Calculated properties

Within r2SCAN+rVV10, a Ti atom (bonded to 4 I, and to 2 Si and 2 Ti of the surface) of intact adsorbed TiI4 on clean C54 TiSi2(001) surface (at a coverage of 0.64/nm²) (remark: the thin slab distorts; the surface is metastable, as it has a lower form; partly dissociated, with a bond stretched by over 18%) is found to have a smallest bonded Ti–I distance of 2.73 Å, a longest Ti-I bond distance of 3.06 Å, an adsorbate–substrate bond distance d(Ti–Si) of 2.49 Å, a Ti–Ti bond distance to the substrate surface of 3.15 Å and a height h above the top non-H atom of the adsorbate-free slab of 2.1 Å.